r²SCAN ΔSCF on r²SCAN+rVV10 geometries run on α-cristobalite SiO2(101) with 4.9 single silanols per nm², Ta atom (in C6H18N3Ta; bonded to 3 N, and to O of the surface) of the adsorbed product of the step O-Ta(NMe2)4* + H → O-Ta(NMe2)3* + HNMe2 (earlier: Ta(NMe2)5 binds at O-H and loses NMe2 as HNMe2), coverage 0.61 per nm² (remark: not checked against measurements; the product may have lower forms; about the mean of a spin-split line; less sure for a transition metal in a compound) finished: core-level Ta 4f7/2 binding-energy shift (relative to Ta bonded to 5 N in gaseous Ta(NMe2)5) = 0.33 eV, initial-state part of the Ta 4f7/2 shift (relative to Ta bonded to 5 N in gaseous Ta(NMe2)5) = 0.42 eV, final-state (screening) part of the Ta 4f7/2 shift (relative to Ta bonded to 5 N in gaseous Ta(NMe2)5) = -0.09 eV
PBEsol ΔSCF on r²SCAN+rVV10 geometries run on bare θ-TaN(0001), ending in Ta, surface Ta atom (bonded to 3 N, and to F of the adsorbate; 0.1 Å above the adsorbate-free surface's top heavy atom; one of 5 alike) beside reacted MoF6 (split into F4Mo (on Ta) and 2 × F (on Ta)), coverage 1.12 per nm² (remark: its lab check passed, but had no case like this; the surface is metastable, as it has a lower form; other products may be lower) finished: core-level Ta 4f7/2 binding-energy shift (relative to the substrate's own line) = -0.30 eV